Computed values

potassium lead molybdenum fluoride KPb2MoF8 (P2/m)
functional: HSE06
largest unsigned sphere-projected magnetic moment among molybdenum sites: 1.76 Bohr magnetons

PaNCl (Pmmn)
functional: HSE06
largest unsigned sphere-projected magnetic moment among protactinium sites: 0.70 Bohr magnetons

Cs2NiSF6 (I4/mmm)
functional: HSE06
largest unsigned sphere-projected magnetic moment among nickel sites: 1.71 Bohr magnetons

barium yttrium nickel oxide BaY2NiO5 (Immm)
functional: HSE06
largest unsigned sphere-projected magnetic moment among nickel sites: 1.63 Bohr magnetons